Simulation summary

Within DFT-r2SCAN, Li₃(NH)(NH₂) in Pm, #6 is found to have a formation enthalpy of -0.6 eV per atom.

RbAl2F7 in P2/m was studied in DFT-r2SCAN, where its formation enthalpy equals -3.7 eV per atom.

Within DFT-r2SCAN, Pd₅Al₆ in Immm, #71 is found to have a formation enthalpy of -0.8 eV per atom.

TmCu₃S₃ in R3̄, #148 was studied in DFT-r2SCAN, where its formation enthalpy equals -1.0 eV per atom.

Within DFT-r2SCAN, AgIn5Ga4 in P4/mmm is found to have a formation enthalpy of 0.1 eV per atom.

La₈As₃SeS₄ in R3̄m, #166 was studied in r2SCAN+rVV10, where its formation enthalpy equals -2.2 eV per atom.

Y₄Ni₂InSi₄ in C2/m, #12 was studied in DFT-r2SCAN, where its formation enthalpy equals -0.8 eV per atom.

Within DFT-r2SCAN, Ba₂MgAu₃ in Fmmm, #69 is found to have a formation enthalpy of -0.7 eV per atom.